1. InGaZnO₄ with an amorphous structure, In atom (bonded to 5 O; 3.23 Å from the defect) at an O vacancy (charge 0; the missing O was bonded to 3 In; nearest metals In at 1.7 Å, In at 1.8 Å, In at 2.1 Å, Zn at 3.1 Å and In at 3.2 Å): HSE06 on r²SCAN geometries (remark: such values missed their lab check, which had only other elements; a learned potential made the glass) ¹¹⁵In NQCC (C_Q) 207 MHz
2. zinc-blende SiGe (space group F-43m), interstitial F, an ordered alloy, charge 0, spin 1/2, about Cs symmetry, nucleus: Si with 4 Ge at 2.40 to 2.41 Å, 5.99 Å from the atom with the most spin, mean of 6 alike: PBEsol on HSE06 geometries (remark: this charge is never the stable one; the isotropic part lacks core polarization) A_iso(²⁹Si) -11.5 MHz, ²⁹Si anisotropic HFCC A_aniso (A∥ = A_iso + 2A_aniso) -0.46 MHz
3. low-cristobalite SiO₂ (101) facet terminated by single silanols at 4.9/nm², C atom (in C6H16MoN3; bonded to 3 H and N; one of 2 alike) of the adsorbed product of the step O-Mo(NtBu)2(NMe2)* → O-Mo(NtBu)(NMe2)(NH)* + Me2C=CH2 (earlier: Mo(NtBu)2(NMe2)2 binds at O-H and loses NMe2 as HNMe2), at a coverage of 0.61/nm²: r²SCAN+rVV10 (remark: the product may have lower forms) shortest C-H bond distance 1.09 angstrom, d_max(C–H) 1.10 angstrom, carbon–nitrogen bond length 1.45 angstrom, Δz above the uppermost heavy atom of the adsorbate-free surface 2.6 angstrom
4. the gas-phase dissociative ionization e⁻ + SnH3(OiPr) → SnH3 + OiPr⁺ (rearranged) + 2 e⁻: ωB97M-V//ωB97X-D3(BJ) (remark: not checked against measurements) thermodynamic threshold energy at 0 K 8.86 eV